* TiNF [Pmmn], temperature: 300, carriers: electrons, doping: 19: phonons at Γ and the response to a field (r2SCAN+rVV10) low-frequency dielectric constant used as input to AMSET 118.7, effective polar-optical-phonon (POP) energy 79 meV